First-principles data

Al substituting for Hf paired with an O vacancy at the 180° domain wall on (110) in polar orthorhombic (Pca2₁) Hf0.5Zr0.5O2 (tetragonal mode changes sign, polar-layer registry maintained, [001] cation ordering in alternating layers, defect charge +1, coordinates (0, 0, 0) and (0.25, -0.25, 0.25) referred to the paraelectric parent cell, 3-fold coordinated oxygen position, one complex in 74 Å² of wall) was studied in r²SCAN on r²SCAN+rVV10 geometries (remark: not checked against measurements; uncorrected for its images' field, which can attract the wall), where its binding energy to the wall (positive if they attract) equals 0.667 eV and its size of its energy difference between the two domains equals 0.000 eV.